Simulation summary

Crystal & Case & Method & Remark & Result \\
\hline
gaseous ZrH4 & name: zirconium tetrahydride & ωB97M-V//ωB97X-D3(BJ) & not checked against measurements & ionisation energy (vertical) 10.98 eV; ionization energy (adiabatic, cation rearranged) 8.24 eV; VEA 0.70 eV; EA_adiab 0.99 eV; anion VDE 1.19 eV \\
gaseous Zn(OMe)2 & name: dimethoxozinc & ωB97M-V//ωB97X-D3(BJ) & not checked against measurements & ionisation energy (vertical) 9.87 eV; adiabatic IP 9.46 eV; EA_adiab 0.41 eV; anion VDE 1.66 eV \\
gaseous Mo(CO)6 & name: hexacarbonylmolybdenum & r2SCAN-D4//ωB97X-D3(BJ) & - & ionisation energy (vertical) 8.80 eV; adiabatic IP 8.61 eV \\
gaseous NiF(acac) & name: (acetylacetonato)fluoronickel & ωB97M-V//ωB97X-D3(BJ) & not checked against measurements; spin-contaminated & ionisation energy (vertical) 9.23 eV \\
gaseous GaBr & name: gallium monobromide & PBE0-D3(BJ)//ωB97X-D3(BJ) & - & ionisation energy (vertical) 9.55 eV \\
gaseous ZnH(NiPr2) & name: (diisopropylamido)hydridozinc & ωB97M-V//ωB97X-D3(BJ) & not checked against measurements & ionisation energy (vertical) 7.44 eV; adiabatic IP 7.21 eV \\
gaseous GeO(OH) & name: hydroxooxogermanium & CCSD(T)//ωB97X-D3(BJ) & not checked against measurements & ionisation energy (vertical) 10.57 eV; adiabatic IP 9.22 eV; VEA 2.86 eV; EA_adiab 3.05 eV; anion VDE 3.25 eV \\
gaseous P(OEt) & name: ethoxophosphorus & B2GP-PLYP-D3(BJ)//ωB97X-D3(BJ) & not checked against measurements & ionisation energy (vertical) 8.05 eV; adiabatic IP 7.68 eV; VEA 0.43 eV; EA_adiab 0.57 eV; anion VDE 0.69 eV \\
gaseous SnMeBr2 & name: dibromo(methyl)tin & PBE0-D3(BJ)//ωB97X-D3(BJ) & not checked against measurements & ionisation energy (vertical) 8.40 eV; adiabatic IP 7.56 eV; VEA 2.37 eV; EA_adiab 3.07 eV; anion VDE 3.44 eV \\
gaseous [CuCl]2 & name: copper monochloride dimer & B2GP-PLYP-D3(BJ)//ωB97X-D3(BJ) & - & ionisation energy (vertical) 9.17 eV \\
gaseous InF3 & name: indium trifluoride & ωB97M-V//ωB97X-D3(BJ) & not checked against measurements & ionisation energy (vertical) 14.07 eV; adiabatic IP 12.93 eV; VEA 1.36 eV; EA_adiab 2.47 eV; anion VDE 3.55 eV \\
gaseous AlMe2(SH) & name: dimethyl(sulfanyl)aluminium & r2SCAN-D4//ωB97X-D3(BJ) & not checked against measurements & ionisation energy (vertical) 9.42 eV; adiabatic IP 9.04 eV; EA_adiab 0.31 eV; anion VDE 1.15 eV \\